Calculated properties

Calculations on bis(ethylbenzene)molybdenum adsorbed on amorphous SiO2 slab bearing 4.1 surface Si-CH3 groups per nm² (surface cell area 1.45 nm²) with r2SCAN+rVV10 (remark: one patch of a glass that a learned potential made; the slab may have a lower form) yield an adsorption-induced change in cell dipole moment, positive with the positive end outward of 0.01 e Å, a zero-point energy (ZPE) contribution to the adsorption energy of 0.03 eV and an adsorption entropy from harmonic vibrational frequencies at 250 °C and 1 bar of -192 J/(mol K).